r2SCAN+rVV10 run on AgAl5Te8 [C2] finished: band gap pressure coefficient = 26.7 meV/GPa, calculated volume deformation potential of the band gap aV = -0.94 eV, calculated derivative of the smallest direct gap with respect to ln V = -0.94 eV, K = 35.2 GPa
r2SCAN+rVV10 run on Rb₂CaCl₃F [#71] finished: mean Rb Bader volume = 28.5 Å^3, mean Ca Bader volume = 12.2 Å^3, mean Cl Bader volume = 35.9 Å^3, mean F Bader volume = 18.6 Å^3
r2SCAN+rVV10 run on C₁₂H₁₉BiN₂O₄S [#7] finished: bismuth electric field gradient (Vzz) = -151 ×10²¹ V/m², bismuth electric field gradient (EFG) asymmetry parameter = 0.23, absolute value of eQV_zz/h at the bismuth nucleus = 1541 MHz, maximum bismuth nuclear quadrupole resonance (NQR) frequency = 256 MHz, sulfur electric field gradient (Vzz) = -3.32 ×10²¹ V/m², sulfur electric field gradient (EFG) asymmetry parameter = 0.78
r2SCAN shifted to the HSE06 gap run on BaSnF₆ [#225] finished: refractive index extrapolated to infinite wavelength = 1.34, high-frequency dielectric constant = 1.79, index of refraction at 589 nm = 1.34, V-number = 86, direct absorption edge (α = 1 μm⁻¹) = 8.74 eV, calculated blueshift of the absorption onset from the bandgap = 0.58 eV
r2SCAN+rVV10 run on Ag4Br2Cl2F [C2/m] finished: μ_Br = 0.12 μB, μ_Cl = 0.09 μB
HSE06 run on NaYSn₂Cl₈ [#10] finished: calculated min. direct gap = 3.96 eV, calculated energy gap including spin-orbit interaction = 3.85 eV, calculated SOC-corrected minimum direct gap = 3.85 eV
r2SCAN run on YRh₆As₄ [#187] finished: average Bader charge of Y = 1.80 e, average Bader charge of Rh = -0.24 e, average Bader charge of As = -0.09 e
r2SCAN+rVV10 run on C5H7Cl2N5O [Pnma] finished: hull distance = 97 meV per atom, cohesion energy = 4.61 eV per atom, crystallographic density Dx = 1.75 g/cm³
r2SCAN run on La₂Pd₃Ge [#69] finished: imaginary dielectric function ε2 (interband only) at 0.5 eV = 70, imaginary dielectric function ε2 (interband only) at 0.75 eV = 47, imaginary dielectric function ε2 (interband only) at 1 eV = 36, imaginary dielectric function ε2 (interband only) at 1.25 eV = 26, imaginary dielectric function ε2 (interband only) at 1.5 eV = 19, imaginary dielectric function ε2 (interband only) at 2 eV = 14
r2SCAN run on Nb₅Ge₃B [#193] finished: average imaginary part of the interband relative permittivity (800–2500 nm) = 44
r2SCAN+rVV10 run on KAmSiSe₄ [#4] finished: electron band mass = 6.40 m_0
r2SCAN+rVV10 run on Na₂RaCl₄ [#63] finished: E(VB) − E(VB−1) = 0.00 eV
r2SCAN+rVV10 run on C₁₄H₁₄CoN₈O₂ [#14] finished: effective hole mass parallel to b = 1.7 m_0, hole eff. mass (c direction) = 2.4 m_0
r2SCAN run on CaMn4In8 [I4/mmm] finished: number of electrons in occupied 3d states per Mn atom = 5.6, Mn 3d-band center vs. EF (occupied states) = -3.18 eV, number of electrons in occupied 5s states per In atom = 1.2, In 5s-band center vs. EF (occupied states) = -5.81 eV, number of electrons in occupied 5p states per In atom = 2.3, In 5p-band center vs. EF (occupied states) = -3.34 eV
HSE06 run on K₅Tl(CO₃)Se₃ [#2] finished: calculated min. direct gap = 2.52 eV, calculated energy gap including spin-orbit interaction = 2.46 eV, calculated SOC-corrected minimum direct gap = 2.46 eV
r2SCAN+U run on Ag₃CrCl₂F₆ [#12] finished: average Bader charge of Ag = 0.90 e, average Bader charge of Cr = 2.21 e, average Bader charge of Cl = -0.41 e, average Bader charge of F = -0.68 e
r2SCAN run on SrNi3Ge2 [P63/mmc] (remark: metallic, and in good metals electrons carry most of the heat) finished: electronic contribution to the thermal conductivity at room temperature (Wiedemann–Franz law) = 58 W/m·K, K/μ = 2.60, longitudinal sound velocity = 4.72 km/s, S-wave velocity VS = 2.38 km/s, average elastic wave velocity vm = 2.67 km/s, Debye temperature (ΘD) = 311 K, minimum lattice contribution to the thermal conductivity = 0.81 W/m·K
r2SCAN+rVV10 run on Rb₃Sc₂UTe₆ [#12] finished: electron band mass = 0.61 m_0
r2SCAN shifted to the HSE06 gap run on FrCm(SO₄)₂ [#147] finished: refractive index extrapolated to infinite wavelength = 1.55, high-frequency dielectric constant = 2.40, index of refraction at 589 nm = 1.56, long-wavelength birefringence = 0.013, birefringence Δn at 589 nm = 0.014, V-number = 83
r2SCAN+rVV10 run on CuZn₂SbSe₄ [#121] finished: hull distance = 135 meV per atom, cohesion energy = 3.04 eV per atom, crystallographic density Dx = 5.34 g/cm³, formation energy with SOC = -0.399 eV per atom
r2SCAN run on Sc₄C₂As [#63] finished: mean Sc Bader volume = 11.1 Å^3, mean C Bader volume = 18.9 Å^3, mean As Bader volume = 29.8 Å^3
r2SCAN run on Ba₈ZnIn₂ [#12] finished: volume scaling exponent of the magnetic moment = 2.31, K = 13.2 GPa
r2SCAN+rVV10 run on KPd2Te3 [R-3m] finished: hull distance = 6 meV per atom, cohesion energy = 3.48 eV per atom, crystallographic density Dx = 6.02 g/cm³, formation energy with SOC = -0.583 eV per atom
r2SCAN run on ScZrW₄ [#216] finished: calculated E_gap = 0.00 eV
r2SCAN run on MgPt5As [P4/mmm] finished: elastic shear modulus = 78.1 GPa, E-modulus = 208 GPa, Poisson's ratio ν = 0.33, crystallographic density Dx = 16.1 g/cm³, K = 202 GPa, universal anisotropy factor AU = 0.29
r2SCAN+rVV10 run on C₉H₁₁NO₅ [#4] finished: calculated E_gap = 4.69 eV
r2SCAN run on YNi₂Zn₉ [#141] finished: optical dielectric constant (real part, 633 nm) = -5.6, Im(ε) at 633 nm = 22
r2SCAN run on Sn₂GeAsP₂ [#42] finished: N(EF) with SOC = 0.25 per eV per atom
r2SCAN run on ZrWFe₄ [#216] finished: abs. cross section per particle volume (small sphere in water, 400–700 nm) = 11 μm²/μm³, abs. cross section per particle volume (small sphere in water, 700–1350 nm) = 3.7 μm²/μm³
r2SCAN run on LaIn₂ [#191] finished: average Bader charge of La = 1.26 e, average Bader charge of In = -0.63 e
r2SCAN run on La7GdO12 [I212121] finished: bulk elastic modulus = 121 GPa
r2SCAN+U run on CrTiV2O6 [R3] finished: 15 component of the elastic stiffness tensor in Voigt notation = 17.2 GPa